First-principles data

formula, space group, theory, result, measured
Sr5Sb2OS, P4/mmm, r²SCAN+rVV10, energy separation ΔE to the next valence band 0.00 eV, -
MgAg2Zn3, Fmmm, r²SCAN, interband contribution to ε_2 at 3 eV 10; interband contribution to ε_2 at 5 eV 2.3, -
Ni2HfSb, P63/mmc, r²SCAN, Ni 3d PDOS at E_F (states/eV/Ni atom) 0.71; Hf 5d PDOS at E_F (states/eV/Hf atom) 0.72; Sb 5s PDOS at E_F (states/eV/Sb atom) 0.019; Sb 5p PDOS at E_F (states/eV/Sb atom) 0.35, -
CoVTe2, Cmce, r²SCAN+rVV10, E_f -0.29 eV/atom, -
Na4Cu2S3, I41/a, r²SCAN, ⟨V_Bader⟩(Na) 10.1 Å3; ⟨V_Bader⟩(Cu) 22.6 Å3; ⟨V_Bader⟩(S) 38.5 Å3, -
P4O7, P21/c, HSE06, calculated band gap 5.15 eV, -
CrF4, P21/c, r²SCAN+U+rVV10, E_f -2.56 eV/atom, "CrF4 (phase not stated): formation enthalpy = -1248 kJ/mol, or -2.587 eV/atom"
KGdP2O7·2H2O, P21/c, HSE06, calculated band gap 6.83 eV, -